{"formula": "extra N atom at an interstitial site in a stack of amorphous Al2O3 between TiN(001) electrodes", "case": "1.7 Å from the outermost atomic plane of the electrode at interface 1, 8.6×10¹³ cm⁻²", "xc": "LAK", "remark": "one site in one model; includes a wider rearrangement of the stack; another form of the defect shifts it differently; only its sign was checked against measurements", "shift of the metal/oxide barrier for electrons (positive toward higher effective work function) [eV]": 0.51}
{"formula": "a Ti vacancy in a stack of amorphous HfO2 between TiN(001) electrodes", "case": "in the electrode's outer plane at interface 1, at a site bonded to 5 N + 1 O, 8.6×10¹³ per cm²", "xc": "GGA-PBEsol", "remark": "one site in one model; only its sign was checked against measurements", "shift of the metal/oxide barrier for electrons (positive toward higher effective work function) [eV]": 0.14}
{"formula": "Si_Hf in the TaN(001)–m-HfO2(001)–TaN(001) capacitor stack", "case": "distance to the outermost electrode plane 2.5 Å, interface 1, neighbours: 1 N, 6 O, sheet density 7.5×10¹³ cm⁻²", "xc": "GGA-PBEsol", "remark": "one site in one model; includes a wider rearrangement of the stack; only its sign was checked against measurements", "shift of the metal/oxide barrier for electrons (positive toward higher effective work function) [eV]": 0.05}
{"formula": "Si in place of Al in the a-Al2O3 stack between Mo(110) electrodes, with an added 6.2 O/nm²", "case": "z = 2.9 Å from the electrode's outer plane, interface 1, 5 O coordination, 8.9×10¹³ cm⁻²", "xc": "r²SCAN", "remark": "one site in one model; includes another atom's leaving its site; includes a wider rearrangement of the stack; only its sign was checked against measurements", "shift of the metal/oxide barrier for electrons (positive toward higher effective work function) [eV]": -0.28}
{"formula": "H on O's site in a stack of orthorhombic Hf0.5Zr0.5O2 between TiN(111) electrodes", "case": "0.9 Å from the electrode's outer plane at interface 1, at a site bonded to 3 Ti + 1 Zr, 6.3×10¹³ per cm²", "xc": "LAK", "remark": "one site in one model; the oxide holds a little charge at the Fermi level; only its sign was checked against measurements", "shift of the metal/oxide barrier for electrons (positive toward higher effective work function) [eV]": 0.03}
{"formula": "Al-for-Ti substitution in a monoclinic ZrO2(010) stack with TiN(001) electrodes on both sides", "case": "electrode termination layer at interface 1, bonded to 5 N and 1 O atoms, sheet density 9.2×10¹³/cm²", "xc": "r²SCAN", "remark": "one site in one model; only its sign was checked against measurements", "shift of the metal/oxide barrier for electrons (positive toward higher effective work function) [eV]": 0.01}
{"formula": "Al in place of Hf in the a-HfO2 stack between W(110) electrodes, with an added 6.2 O/nm²", "case": "in a-HfO2, 3.1 Å from the outermost atomic plane of the electrode at interface 1, coordinated by 7 O, 8.8×10¹³ cm⁻²", "xc": "GGA-PBEsol", "remark": "one site in one model; includes a wider rearrangement of the stack; only its sign was checked against measurements", "shift of the metal/oxide barrier for electrons (positive toward higher effective work function) [eV]": 0.14}
{"formula": "H on O's site in a stack of amorphous SiO2 between TiN(001) electrodes with 1.7 more O per nm²", "case": "2.0 Å from the electrode's outer plane at interface 1, at a site bonded to 2 Si + 1 Ti, 8.6×10¹³ per cm²", "xc": "r²SCAN", "remark": "one site in one model; another form of the defect shifts it differently; only its sign was checked against measurements", "shift of the metal/oxide barrier for electrons (positive toward higher effective work function) [eV]": 0.15}
{"formula": "interstitial O atom in a symmetric Pt(111)/amorphous ZrO2/Pt(111) structure", "case": "at a depth of 3.7 Å into the electrode from interface 1, 9.9×10¹³ cm⁻²", "xc": "LAK", "remark": "one site in one model; run without spin; only its sign was checked against measurements", "shift of the metal/oxide barrier for electrons (positive toward higher effective work function) [eV]": -0.10}
{"formula": "N_O substitution in the Ti3AlC(001)/amorphous HfO2/Ti3AlC(001) sandwich", "case": "distance to the outermost electrode plane 1.6 Å, interface 1, neighbours: 1 Al, 2 Hf, sheet density 7.2×10¹³ cm⁻²", "xc": "LAK", "remark": "one site in one model; only its sign was checked against measurements", "shift of the metal/oxide barrier for electrons (positive toward higher effective work function) [eV]": 0.09}
{"formula": "Ru on Hf's site in a stack of amorphous HfO2 between Ru(0001) electrodes", "case": "distance to the outermost electrode plane 2.1 Å, interface 1, neighbours: 5 O, 3 Ru, sheet density 10.5×10¹³ cm⁻²", "xc": "GGA-PBEsol", "remark": "one site in one model; includes another atom's leaving its site; another form of the defect shifts it differently; includes a wider rearrangement of the stack; only its sign was checked against measurements", "shift of the metal/oxide barrier for electrons (positive toward higher effective work function) [eV]": 0.23}
{"formula": "extra O atom at an interstitial site in a stack of amorphous Al2O3 between TaN(001) electrodes", "case": "1.9 Å from the outermost atomic plane of the electrode at interface 1, 8.0×10¹³ cm⁻²", "xc": "LAK", "remark": "one site in one model; another form of the defect shifts it differently; only its sign was checked against measurements", "shift of the metal/oxide barrier for electrons (positive toward higher effective work function) [eV]": 0.59}